Calculated properties

orthorhombic BaSrMgSb2 [Cmc21, no. 36] by r2SCAN+SOC (remark: The undoped crystal's own electrons and holes change the coefficient by 10 μV/K or more up to 10¹⁸ per cm³ at 900 K, and the second set's often at heavier doping and lower temperature too. Those values hang on the gap, and on giving electrons and holes the same relaxation time. r2SCAN usually makes a gap too narrow. HSE06 gives these bands a gap of 0.87 eV) -> undoped electrical conductivity over relaxation time at 600 K 0.0028 ×10¹⁸ per Ω m s, undoped electrical conductivity over relaxation time at 900 K 0.055 ×10¹⁸ per Ω m s
Ba2Sb2O7 [Imma] by r2SCAN (remark: without LO-TO splitting) -> highest phonon wavenumber at q = 0 (without LO–TO splitting) 735 cm^-1
PbBi2S4 [Pnma] by r2SCAN+rVV10 -> rms displacement of S along the a axis at 298 K 0.119 Å, rms displacement of S along the b axis at 298 K 0.099 Å, rms vibrational amplitude of sulfur in the c direction at 298 K 0.106 Å
tetragonal Hg3BeS4 [I-42m, no. 121] by r2SCAN (remark: signs depend on the cell's orientation) -> piezoelectric constant e14 -0.71 C/m2, piezoelectric constant e36 -0.24 C/m2
tetragonal Ag2ZnSnTe4 [I-4, no. 82] by HSE06+SOC -> 600 K intrinsic carrier concentration 1.4e+16 cm⁻³, 900 K intrinsic carrier concentration 3.7e+17 cm⁻³
orthorhombic Ba2SiS4 [Pnma, no. 62], hole-type charge carriers by r2SCAN+SOC -> Seebeck coefficient at 900 K and a carrier concentration of 1e+18 cm⁻³ 774 μV K⁻¹, Seebeck coefficient at 900 K and a carrier concentration of 1e+19 cm⁻³ 576 μV K⁻¹, Seebeck coefficient at 900 K and a carrier concentration of 1e+20 cm⁻³ 377 μV K⁻¹, Seebeck coefficient at 900 K and a carrier concentration of 1e+21 cm⁻³ 179 μV K⁻¹
tetragonal TaMoC [P4/nmm, no. 129] by PBEsol+SOC -> phonon energy ħω below which 50% of the resistivity ρ(77 K) arises 14 meV
orthorhombic LiBr·H2O [Cmcm, no. 63], electrons in the conduction band by HSE06+SOC -> Seebeck coefficient at room temperature and a carrier concentration of 1e+18 cm⁻³ -372 μV K⁻¹, Seebeck coefficient at room temperature and a carrier concentration of 1e+19 cm⁻³ -185 μV K⁻¹, Seebeck coefficient at room temperature and a carrier concentration of 1e+20 cm⁻³ -55 μV K⁻¹